r2SCAN+U run on NaCu3MnTeO6 in C2, #5 finished: net spin moment = 0.00 Bohr magnetons per atom
DFT-r2SCAN run on Co4Sn5 in C2/m finished: net spin moment = 0.00 Bohr magnetons per atom
DFT-r2SCAN run on SrSnNbN3 in P2/c, #13 finished: net spin moment = 0.00 Bohr magnetons per atom
DFT-r2SCAN run on TiAl in Pmma finished: net spin moment = 0.00 Bohr magnetons per atom
optB86b-vdW run on K13Cu15Te14 in P3 finished: net spin moment = 0.00 Bohr magnetons per atom
HSE06+D3 run on CsTl3In4Se6 in C2/m, #12 finished: net spin moment = 0.00 Bohr magnetons per atom
DFT-r2SCAN run on ScIr3B in Pm-3m finished: net spin moment = 0.00 Bohr magnetons per atom
DFT-HSE06 run on KBiScOsO6 in P2_1, #4 finished: net spin moment = 0.00 Bohr magnetons per atom
r2SCAN+rVV10 run on TiSn3Sb5 in C2/m, #12 (remark: the magnetic order is undecided) finished: net spin moment = 0.00 Bohr magnetons per atom
DFT-r2SCAN run on FeNi2Au in P4/nmm (remark: the magnetic order is undecided) finished: net spin moment = 1.05 Bohr magnetons per atom
DFT-r2SCAN run on Na2Mn2S3 in C2/c finished: net spin moment = 0.00 Bohr magnetons per atom
DFT-r2SCAN run on LiMn2Pd3 in C2/m, #12 finished: net spin moment = 0.00 Bohr magnetons per atom